## 4H-SiC (P63mc), B on Si's site next to S on C's site, 4H polytype, charge 0, spin 1/2, on the hexagonal site of C and the hexagonal site of Si, about Cs symmetry, nucleus: Si with 3 C at 1.83 to 1.84 Å and 1 S at 2.23 Å, with the most spin
DD-PBE0 on HSE06 geometries results
remark: the cell is far too small for this state; sensitive to the k-mesh; the isotropic part lacks core polarization
isotropic ²⁹Si hyperfine parameter A_iso: -23.1 MHz
axial component b of the ²⁹Si hyperfine tensor (A∥ = a + 2b): -14.0 MHz